| Compound | Case | Functional | Remark | Density of states at the Fermi level [states/(eV atom)] |
|---|---|---|---|---|
| amorphous-phase Co₆₅Ti₃₅ | melt-quenched, begun with parallel moments | LDA on PBEsol geometries | a learned potential made the glass | 1.1 |